HSE06@PBE gives α-calcium difluoride a computed largest gap near E$_F$ of 9.439 eV and a computed energy separation between the highest filled and lowest empty states of 9.439 eV. Measurements on it find a band gap of 12.0 eV (approximate value). LDA predicts that CsPbBrCl2 (P4/mmm) has a harmonic average of the effective mass of holes over crystal directions of 0.130 mₑ, a G$_H$ of 10.11 GPa, a Hill-averaged Young's modulus of 27.08 GPa, a Γ-point frequency of the computational cell's topmost phonon branch of 152.8 cm-1 and a Poisson's ratio (Voigt–Reuss–Hill average) of 0.340.